First-principles data

YLaGe3 (No. 63) was studied in r2SCAN, where its electrons per atom (filled shells, Ge 4s) equals 1.3, its band centre from the Fermi level (filled shells, Ge 4s) equals -8.79 eV, its electrons per atom (filled shells, Ge 4p) equals 2.8 and its band centre from the Fermi level (filled shells, Ge 4p) equals -3.05 eV.